Computed values

formula, symmetry, method, result
Fr2RbLaF6, #225, r2SCAN meta-GGA, "density of states effective mass for electrons 0.44 m₀; conduction band effective density of states Nc at 300 K 7.4e+18 cm^-3; ΔE to next CB 1.33 eV; hole mass 2.1 m₀; m*_DOS,h 24 m₀; hole effective density of states (Nv) at 300 K 2.9e+21 cm^-3"
Ra2NiF6, #139, r²SCAN+U, "density of states effective mass for electrons 8.0 m₀; conduction band effective density of states Nc at 300 K 5.6e+20 cm^-3; E(next same-spin CB) − E(lowest CB) 0.40 eV; hole mass 16 m₀; m*_DOS,h 14 m₀; hole effective density of states (Nv) at 300 K 1.3e+21 cm^-3"
Rb2RhU3O12, #166, r2SCAN meta-GGA, "density of states effective mass for electrons 9.9 m₀; conduction band effective density of states Nc at 300 K 7.8e+20 cm^-3; E(next same-spin CB) − E(lowest CB) 1.04 eV; hole mass 4.0 m₀; m*_DOS,h 5.7 m₀; hole effective density of states (Nv) at 300 K 3.4e+20 cm^-3"
CsC2AsH6Se2, #15, r2SCAN meta-GGA, "density of states effective mass for electrons 0.71 m₀; conduction band effective density of states Nc at 300 K 1.5e+19 cm^-3; ΔE to next CB 0.29 eV; hole mass 2.4 m₀; m*_DOS,h 2.9 m₀; hole effective density of states (Nv) at 300 K 1.2e+20 cm^-3"